Computed values

Sc2TiInN (P4/mmm) / PET-OMat-S (machine-learned potential) (remark: doubtful: the cell and its end members may not have kept one structure) / mixing enthalpy with respect to Pm3̄m Ti₃InN and Pm3̄m Sc₃InN: 23.13 meV per atom